r2SCAN+rVV10 gives Y$_3$ScTe$_4$ (Cmmm) a reflectance at 450 nm of 13 %, a reflectance at 550 nm of 20 %, a reflectance at 633 nm of 44 % and a reflectance at 650 nm of 48 %.
r²SCAN gives K$_3$Cd$_4$F$_{12}$ (Im$\bar{3}$) a reflectance at 450 nm of 2 %, a reflectance at 550 nm of 0.0 %, a reflectance at 633 nm of 1 % and a reflectance at 650 nm of 2 %.
r²SCAN predicts that Y$_2$Ir$_2$Zn$_3$ (C2/m) has a reflectance at 450 nm of 47 %, a reflectance at 550 nm of 52 %, a reflectance at 633 nm of 58 % and a reflectance at 650 nm of 59 %.
r2SCAN+rVV10 predicts that Y$_5$Bi$_4$As (I4/mmm) has a reflectance at 450 nm of 40 %, a reflectance at 550 nm of 41 %, a reflectance at 633 nm of 40 % and a reflectance at 650 nm of 40 %.